We ran rev-vdW-DF2 on the band of the C-O stretch of O bonded to C and two W (one mode per cell) at the reacting site after the step Ru(dmbd)(CO)3 → Ru(dmbd)(CO)2* + CO* (dmbd = 2,3-dimethylbutadiene) on adsorbate-free W(110) (simulation cell of 1.1 nm²) (remark: not checked against measurements; the product may have lower forms) and found that its out-of-plane IR intensity per cell is 3.7 km/mol.

When the band of the O-H stretch of hydrogen-bonded OH bonded to two Al (the lower in wavenumber of 2 such; one mode per cell) at the reacting site before the step O-H* + O-HfCl3* → (O)2HfCl2* + HCl (earlier: HfCl4 binds at O-H and loses Cl as HCl) on hydroxylated α-Al2O3(0001) with a bridging OH density of 15.3 nm⁻² (simulation cell of 1.4 nm²) is calculated with r2SCAN+rVV10 (remark: not checked against measurements), the out-of-plane IR intensity per cell is 7.8 km/mol.

When the band of the Ru-C stretch of CH bonded to two C and Ru (mixed with the skeletal bend at CH bonded to two C and Ru; one mode per cell) at the reacting site after the step RuCp2 → Ru(C5H5)* + C5H5* on iridium(111) carrying a quarter monolayer of oxygen in fcc hollows, (2×2) (simulation cell of 1.0 nm²) is calculated with r2SCAN+rVV10 (remark: not checked against measurements; the product may have lower forms), the out-of-plane IR intensity per cell is 0.0 km/mol.

When the band of the antisymmetric C-H stretch of CH3 bonded to Si (6 modes per cell) at the reacting site before the step O-H* + HfCl4 → O-HfCl3* + HCl on alpha-cristobalite SiO2(101) with mixed OSiMe3/OH termination (2.4 and 2.4 groups/nm², respectively) (simulation cell of 1.6 nm²) is calculated with rev-vdW-DF2 (remark: not checked against measurements; one of several forms of this termination), the out-of-plane IR intensity per cell is 8.3 km/mol.

When the band of the O-H stretch of OH bonded to Ga (one mode per cell) at the reacting site before the step O-H* + O-SiMe2(NMe2)* → (O)2SiMe2* + HNMe2 (earlier: SiMe2(NMe2)2 binds at O-H and loses NMe2 as HNMe2) on amorphous InGaZnO4 with a surface OH density of 6.9 nm⁻² (simulation cell of 1.2 nm²) is calculated with r2SCAN+rVV10 (remark: not checked against measurements; one small patch, and a learned potential made the glass), the out-of-plane IR intensity per cell is 1.4 km/mol.

When the band of the bend of OH bonded to two Hf (the 2nd highest in wavenumber of 6 such; one mode per cell) at the reacting site before the step O-H* + O-HfCl3* → (O)2HfCl2* + HCl (earlier: HfCl4 binds at O-H and loses Cl as HCl) on amorphous HfO2 with 6.7 OH per nm² (1.2 nm² cell) is calculated with r2SCAN+rVV10 (remark: not checked against measurements; one small patch, and a learned potential made the glass), the out-of-plane IR intensity per cell is 0.1 km/mol.

When the band of the antisymmetric N-H stretch of NH2 bonded to Si (the higher in wavenumber of 2 such; one mode per cell) at the reacting site before the step N-H* + Hf(NMe2)4 → N-Hf(NMe2)3* + HNMe2 on amorphous Si3N4 with 4.3 NH2 and 4.3 NH per nm² (1.2 nm² cell) is calculated with r2SCAN+rVV10 (remark: not checked against measurements; one small patch, and a learned potential made the glass), the out-of-plane IR intensity per cell is 3.0 km/mol.

When the band of the wag of AsH2 bonded to Si (mixed with the antisymmetric Si-C stretch of CH bonded to three Si; skeletal bend at CH bonded to three Si; one mode per cell) at the reacting site after the step AsH3(g) → AsH2* + H* (at the two atoms of one dimer (bare Si and bare C)) on bare silicon (001) surface with a 2×1 reconstruction (simulation cell of 2.4 nm²) is calculated with rev-vdW-DF2 (remark: not checked against measurements; the product may have lower forms; less sure, as it couples to atoms that were held), the out-of-plane IR intensity per cell is 1.6 km/mol.

We ran rev-vdW-DF2 on the band of the C-H stretch of CH2 bonded to C and two Ru (the higher in wavenumber of 2 such; 2 modes per cell) at the reacting site after the step Et* → CH2=CH2* + H* (earlier: Et is adsorbed alone) on adsorbate-free Ru(0001) (simulation cell of 1.0 nm²) (remark: not checked against measurements; the product may have lower forms) and found that its out-of-plane IR intensity per cell is 0.4 km/mol.

When the band of the bend of SH bonded to Ge and Hf (the higher in wavenumber of 2 such; one mode per cell) at the reacting site after the step S-H* + HfCl4 → S-HfCl3* + HCl on dimerized Ge(100)-(2×1) slab with one Ge–SH and one Ge–H bond per dimer (all Ge–SH on the same side of the row) (simulation cell of 1.3 nm²) is calculated with r2SCAN+rVV10 (remark: not checked against measurements; the product may have lower forms), the out-of-plane IR intensity per cell is 0.0 km/mol.